First-principles data

* interstitial O near the interface of amorphous HfO2 on amorphous InGa3Zn2O8, 3.1 Å into the amorphous HfO2 from interface 1, bonded to 1 Hf + 2 O at charge +2, bonded to 4 Hf at charge -2: TASK (remark: one site in one model; shallow levels aren't counted; includes a wider rearrangement of the stack; the defect moves or rebonds away from this site; its depth differs with its charge) stable charge with the Fermi level at the VBM of amorphous InGa3Zn2O8 2 e, stable charge with the Fermi level at the CBM of amorphous InGa3Zn2O8 -2 e
* Mg substituting for Ga near the a-Al2O3/a-InGa3Zn2O8 interface, 0.3 Å from interface 1 in a-InGa3Zn2O8, coordinated by 4 O: HSE (remark: one site in one model; shallow levels aren't counted) stable charge with the Fermi level at the VBM of amorphous InGa3Zn2O8 0.00 e, stable charge with the Fermi level at the CBM of amorphous InGa3Zn2O8 -1 e